Within r2SCAN+rVV10, Ga2 Se3 Te1 Zn1 [P1] is found to have a phonon cut-off frequency ν$_{max}$ of 268 cm^-1, an ω$_{LO}$,max at Γ of 268 cm^-1, a phonon band centre of 152 cm^-1, a Θ$_D$ from the first moment of the phonon DOS of 292 K, a widest phononic band gap of 0 cm^-1 and a zero-point vibrational energy (ZPVE) of 28.3 meV/atom.